Cd5ZnSe3Te3 [Cm, No. 8], neutral Se_Te defect (next to 3 Cd and 1 Zn), vs. pure elements, 36 atoms/cell
functional: r²SCAN
formation energy E_f: -0.45 eV

TiTa3Nb2C3 [Cm], neutral C vacancy (next to 1 Nb and 5 Ta), 27-atom cell, from the pure elements
functional: DFT-LDA
remark: doubtful: it includes the strain energy of another functional's geometry
formation energy E_f: 3.20 eV